Simulation summary

Al2Te3 (space group I41md) (+3.6% uniaxial strain along [110], other dimensions held) was studied in DFT (r2SCAN), where its ΔE vs. the undeformed cell equals 5.320 meV per atom and its σ (uniaxial, tension positive) equals 1.324 GPa.